First-principles data

At the SevenNet-l3i5 (machine-learned potential) level, PdNiSi2 in Pmn21 (+1% biaxial strain in the (100) plane, other dimensions held) shows an energy relative to the unstrained cell of 2.756 meV/atom and a mean in-plane stress, positive in tension of 3.172 GPa.